Computed values

compound	space group	system	theory	result
CoAsS	P2₁3, no. 198	-	r2SCAN+rVV10	magnetization M 0.00 μB/atom
HfLu₂SrS₆	C2/m, no. 12	-	r2SCAN+rVV10	shear modulus G 24 GPa; Young modulus 60 GPa
Ca3PbSe3S	Pm-3m	-	r2SCAN+rVV10	shear modulus G 35 GPa; Young modulus 86 GPa
Ta36AgSi17C18	P-6m2	-	DFT (r2SCAN)	heat of formation -0.55 eV per atom
TaHf₁₅Ge₁₆	Cm, no. 8	-	DFT (r2SCAN)	cell volume per atom 18.0 Å^3/atom
Ga₂PtNa(010) surface	Cmcm, no. 63	-	r2SCAN+rVV10	surface energy γ 0.63 J/m2
Cu2SiO3	P2221	-	DFT (r2SCAN)	bulk modulus B_0 31 GPa
YBi₃As₄O₁₆	P4̄, no. 81	-	r2SCAN+rVV10	hole self-trapping energy 0.17 eV; separation between the STH level and the top of the valence band 1.03 eV
NiCoGe₂(101) surface	Pmn2₁, no. 31	-	RPBE	H adsorption energy (RPBE) -0.17 eV
AlMo31O48	R3	-	r2SCAN+U	largest atom-resolved magnetic moment 1.71 Bohr magnetons; μ_0M 0.04 T
SrSn3O4	P-62c	-	hybrid DFT (HSE06)	theoretical minimum direct energy gap 2.39 eV; theoretical band gap in the presence of spin-orbit coupling 2.39 eV; D_calc 5.78 g/cc; decomposition energy (negative if stable) 81 meV per atom
ordered ZnTe₀.₇₅Se₀.₂₅	P4̄3m, no. 215	Li-for-Zn substitution	the study of a defect (r2SCAN+rVV10, against HSE06's band edges)	dopant defect formation energy with E_F at the centre of the gap 0.01 eV